{"compound": "Ag5AlS4", "space_group": "P21, no. 4", "method": "r²SCAN+rVV10", "net magnetic moment μ [Bohr magnetons per atom]": 0.0}
{"compound": "Ta3Be12C10", "space_group": "Pmm2", "method": "r2SCAN", "calculated band-gap energy [eV]": 0.0}
{"compound": "Na3AgPd2Te4", "space_group": "Cm, no. 8", "method": "r2SCAN", "D_calc [g/cm^3]": 5.69, "E_hull (compound itself excluded from the hull) [meV atom⁻¹]": 44, "cohesive energy Ec [eV per atom]": 2.98}
{"compound": "Bi2MnSnS6", "space_group": "C2/m, no. 12", "method": "r²SCAN+rVV10", "ΔEf [eV per atom]": -0.6}
{"compound": "Ba4Zn3Fe2Si3O16", "space_group": "P1, no. 1", "method": "r2SCAN", "ΔEf [eV per atom]": -2.6}
{"compound": "HfZrSnO6", "space_group": "P21/c, no. 14", "method": "r²SCAN+rVV10", "D_calc [g/cm^3]": 7.68, "E_hull (compound itself excluded from the hull) [meV atom⁻¹]": 57, "cohesive energy Ec [eV per atom]": 6.84}
{"compound": "Ti4CoIr", "space_group": "P4/nbm, no. 125", "method": "r2SCAN", "net magnetic moment μ [Bohr magnetons per atom]": 0.0}
{"compound": "Co3O2F4", "space_group": "P42/mnm, no. 136", "method": "r2SCAN", "maximum altermagnetic spin splitting [eV]": 0.23, "mean altermagnetic band splitting [eV]": 0.047, "energy by which the lowest altermagnetic ordering is favored over its best non-AM competitor [meV per magnetic atom]": 3.0}
{"compound": "Cs2NiFeO4", "space_group": "P2221, no. 17", "method": "r²SCAN+U", "ΔEf [eV per atom]": -1.5}
{"compound": "Sc3NiC4(001) surface", "space_group": "Immm, no. 71", "system": "spin-restricted", "method": "r2SCAN", "surface formation energy [J/m²]": 1.9}
{"compound": "CsV2F6", "space_group": "Imma, no. 74", "method": "r²SCAN+U", "D_calc [g/cm^3]": 4.00, "E_hull (compound itself excluded from the hull) [meV atom⁻¹]": -35, "density of states at the Fermi energy [per eV per atom]": 0.18}
{"compound": "ordered Hf0.25Zr0.75O2", "space_group": "P-1, no. 2", "method": "r2SCAN", "V/N [A^3/atom]": 12}
{"compound": "CuCoF3", "space_group": "R-3c, no. 167", "method": "r²SCAN+U", "maximum atomic magnetic moment μ_max [μ_B]": 2.64, "saturation magnetic polarisation Js [T]": 0.00, "energy advantage of parallel spin alignment over the best alternative arrangement [meV per magnetic atom]": -21}
{"compound": "Co2RuSb4", "space_group": "I4/mmm, no. 139", "method": "r²SCAN+rVV10", "ΔEf [eV per atom]": 0.1}
{"compound": "Ba2LaTaO6", "space_group": "C2/m, no. 12", "method": "r2SCAN", "ΔEf [eV per atom]": -3.4}
{"compound": "La2NiSnS6", "space_group": "Cc", "method": "r²SCAN+rVV10", "net magnetic moment μ [Bohr magnetons per atom]": 0.0}